Calculated properties

According to r²SCAN ΔSCF on r²SCAN+rVV10 geometries, a C atom (bonded to 2 H and C, and to Hf of the surface; one of 2 alike) of intact adsorbed C2H4 on HfO$_2$(-111) (monoclinic, clean surface) (0.76 nm⁻² coverage) (remark: its lab check passed, but had no case like this) has a core-level C 1s binding energy (from the vacuum level of the adsorbate-free surface, calibrated to one measured line) of 290.11 eV.
According to PBEsol ΔSCF on r²SCAN+rVV10 geometries, a C atom (in C5H15N2Si; bonded to 3 H and N; one of 4 alike) of the adsorbed product of the step O-H* + SiMe2(NMe2)2 → O-SiMe(NMe2)2* + CH4 on α-cristobalite SiO$_2$(101) slab with single (Q3) silanols at a coverage of 4.9 nm⁻² (0.61 nm⁻² coverage) (remark: its lab check passed, but had no case like this; the product may have lower forms) has a core-level C 1s binding energy (from the vacuum level of the adsorbate-free surface, calibrated to one measured line) of 291.05 eV.
At the PBEsol ΔSCF on r²SCAN+rVV10 geometries level, a C atom (in C9H9O3Ru; bonded to 2 H, C and Ru; C-C 1.43 Å, C-Ru 2.23 Å) of the adsorbed product of the step Ru(dmbd)(CO)3 → C9H9O3Ru* + H* (Ru(dmbd)(CO)3 dissociates at a C-H bond of one of the diene's methyls; dmbd = 2,3-dimethylbutadiene) on Ru(0001)-p(2×2)-O (θ = 1/4, hcp sites) (0.99 nm⁻² coverage) (remark: its lab check passed, but had no case like this; the product may have lower forms) shows a core-level C 1s binding energy (from the Fermi level, calibrated to one measured line) of 283.51 eV.
According to r²SCAN ΔSCF on r²SCAN+rVV10 geometries, a C atom (bonded to H, 2 C and Mg; one of 2 alike) of intact adsorbed MgCp2 on InGaZnO$_4$ (amorphous, bare surface) (0.86 nm⁻² coverage) (remark: its lab check passed, but had no case like this; one small patch, and a learned potential made the glass; partly dissociated, with a bond stretched by over 18%; at best metastable, as a reacted form is lower) has a core-level C 1s binding energy (from the vacuum level of the adsorbate-free surface, calibrated to one measured line) of 289.57 eV.
At the PBEsol ΔSCF on r²SCAN+rVV10 geometries level, a C atom (bonded to 3 H and C) of intact adsorbed HexSH on pristine W(110) (0.88 nm⁻² coverage) (remark: its lab check passed, but had no case like this; at best metastable, as a reacted form is lower) shows a core-level C 1s binding energy (from the Fermi level, calibrated to one measured line) of 284.42 eV.
At the PBEsol ΔSCF on r²SCAN+rVV10 geometries level, a C atom (in C2H4O2; bonded to 2 O and C, and to Si of the surface) of reacted acetic acid (inserted into a surface Si-Si bond) on silicon (100) surface (2×1) whose dimers each carry one hydrogen atom and one NH$_2$ group, with all the groups on the same side of the row (0.85 nm⁻² coverage) (remark: other products may be lower) shows a core-level C 1s binding energy (from the vacuum level of the adsorbate-free surface, calibrated to one measured line) of 291.37 eV.
At the HSE06 ΔSCF on r²SCAN+rVV10 geometries level, a C atom (bonded to H and 2 C, and to Al of the surface) of intact adsorbed benzene on clean (0001) face of Al$_2$O$_3$ in the alpha phase (0.73 nm⁻² coverage) shows a core-level C 1s binding energy (from the vacuum level of the adsorbate-free surface, calibrated to one measured line) of 290.62 eV.
At the RPBE ΔSCF on r²SCAN+rVV10 geometries level, a C atom (bonded to 2 H, O and C; one of 4 alike) of intact adsorbed Si(OEt)4 on pristine Rh(111) (1.01 nm⁻² coverage) (remark: its lab check passed, but had no case like this; the hole is probably overscreened in this small cell) shows a core-level C 1s binding energy (from the Fermi level, calibrated to one measured line) of 286.61 eV.